First-principles data

With r2SCAN+rVV10, we obtain for Zr2SiSe6 in P-1 a heat of formation of -1.17 eV atom⁻¹. With r2SCAN+U, we obtain for ScTi3O6 in Cmmm a heat of formation of -3.33 eV atom⁻¹. Calculations on PtBi$_{2}$O$_{6}$ in P6$_{3}$/mcm with r2SCAN+rVV10 yield a heat of formation of -0.74 eV atom⁻¹. Calculations on ZrAlScSe$_{5}$ in P6$_{3}$mc with r2SCAN+rVV10 yield a heat of formation of -1.40 eV atom⁻¹. With PBEsol, we obtain for Co$_{2}$N in Cmmm a heat of formation of 0.04 eV atom⁻¹. With r²SCAN, we obtain for SrHfPtAu2 in P21/m a heat of formation of -0.90 eV atom⁻¹. Calculations on Y$_{2}$Sr$_{3}$Si$_{3}$ in P2$_{1}$/c with r²SCAN yield a heat of formation of -0.59 eV atom⁻¹. With r2SCAN+rVV10, we obtain for RuPbTeO$_{6}$ in P$\bar{3}$1c a heat of formation of -1.23 eV atom⁻¹. Calculations on GaMo3O6 in R-3 with r²SCAN yield a heat of formation of -1.88 eV atom⁻¹. Calculations on florenskyite (FeTiP) with r²SCAN yield a heat of formation of -0.98 eV atom⁻¹. With r2SCAN+rVV10, we obtain for TaSc$_{2}$MgS$_{6}$ in Pm a heat of formation of -1.70 eV atom⁻¹. Calculations on Fe6NiRh4Ga in P4/mmm with r²SCAN yield a heat of formation of -0.28 eV atom⁻¹. Calculations on MnCu4C2S2 in P1 with r2SCAN+rVV10 yield a heat of formation of -0.25 eV atom⁻¹. Calculations on CuAuO$_{4}$Se in P$\bar{1}$ with r2SCAN+rVV10 yield a heat of formation of -0.57 eV atom⁻¹. With r2SCAN+rVV10, we obtain for Y3AlSb4 in Pmn21 a heat of formation of -1.08 eV atom⁻¹. Calculations on Ti$_{2}$Zn$_{2}$O$_{5}$ in P$\bar{3}$m1 with r2SCAN+U yield a heat of formation of -2.47 eV atom⁻¹.